DFT results

vdW-DF-cx predicts that tetragonal TaCu3 (P4/mmm, No. 123) (fixed FeCu3 cell) has a computed band gap of 0.00 eV.

r²SCAN50 gives cubic zinc hexafluorotitanate (Fm-3m, No. 225) (-3% isotropic strain within the (001) plane) a computed band gap of 10.82 eV.